Task: estimate the HSE06 result for hexagonal ScAgGa [P6̄2m, #189] (remark: doubtful: it includes the strain energy of another functional's geometry).
Answer: enthalpy of formation -0.4 eV atom⁻¹

Q: What does LAK give for orthorhombic SiPdGe [Pnma, #62] (remark: doubtful: it includes the strain energy of another functional's geometry)?
A: The enthalpy of formation is 0.0 eV atom⁻¹.

Task: estimate the HSE06+D3(BJ) result for trigonal Hf₃Ti₂Se₉Te [P3m1, #156] (remark: doubtful: it includes the strain energy of another functional's geometry).
Answer: enthalpy of formation -1.4 eV atom⁻¹

Q: What does RPA@r2SCAN give for HfFeNiSi2 [I-4m2] (remark: doubtful: it includes the strain energy of another functional's geometry)?
A: The enthalpy of formation is -0.6 eV atom⁻¹.